Computed values

Formula	Case	Functional	Remark	Bader charge of Rh (ground state) [e]	Bader charge of Rh (with the core hole, counting its charge) [e]
bare Rh(111) surface	surface Rh atom (bonded to 9 Rh, and to Zn of the adsorbate; level with the adsorbate-free surface's top heavy atom; one of 3 alike) beside the adsorbed product of the step ZnEt2 → ZnEt* + Et*, coverage 1.01 per nm²	r2SCAN on r2SCAN+rVV10 geometries	the product may have lower forms	-0.12	-0.22